First-principles data

## pentatitanium trisilicide (P63/mcm, hexagonal), Cl bound to the Ti vacancy, the lowest of the inequivalent Ti sites, Cl next to 5 Ti, including the vacancy's formation, Cl taken from Cl2 gas, removed Ti referred to the pure element
PBEsol on rescaled r²SCAN geometries results
remark: not checked against measurements; a site further from the vacancy may bind it more
solution energy without ZPE correction: 1.04 eV
solution energy including r2SCAN zero-point energy: 1.07 eV